Formula; Space group; System; Theory; Mixing energy per atom (ΔE_mix) [meV/atom]; Regular-solution interaction parameter [eV per shared site]; Theoretical density [g/cc]; (V − V_Vegard)/V_Vegard [%]
B0.967Ir0.033As; F-43m; random alloy; r2SCAN; 43.7; 2.713; 5.47; 0.3
Y3Ga0.25Al0.75C; Pm-3m; chemically disordered alloy; r2SCAN; 0.2; 0.005; 4.52; 0.0
SnO1.738S0.262; P42/mnm; random alloy; r2SCAN; 138.0; 1.819; 6.44; 0.0
In1.5Dy0.5O3; Ia-3; random alloy; r2SCAN; 26.0; 0.346; 7.38; 0.2